{"formula": "gas-phase dissociation Mg(NEtMe)2⁺ → Mg(NEtMe)⁺ (rearranged) + NEtMe", "xc": "ωB97M-V//ωB97X-D3(BJ)", "remark": "not checked against measurements", "ΔE of dissociation at 0 K [eV]": 2.62}
{"formula": "gas-phase dissociation Sn(allyl)Cl3⁺ → Sn(allyl)Cl2⁺ (rearranged) + Cl", "xc": "ωB97M-V//ωB97X-D3(BJ)", "remark": "not checked against measurements", "ΔE of dissociation at 0 K [eV]": 1.74}